Calculated properties

| Crystal | System | Theory | Remark | Change in ideal work of separation per segregant atom, Rice-Wang thermodynamic model, segregant remaining at its as-fractured site (negative if embrittling) [eV] | Change in work of separation per area, solute retained at the site exposed by cleavage [J/m^2] |
|---|---|---|---|---|---|
| platinum solute at the Σ9 (114)[1-10] coincidence-site-lattice symmetric tilt boundary in bcc molybdenum | one solute atom per 0.84 nm² | r²SCAN | only its sign was checked against measurements | -0.33 | -0.06 |